PBE run on ordered Cd0.75Hg0.25Se (P-43m) finished: formation enthalpy = -0.51 eV atom⁻¹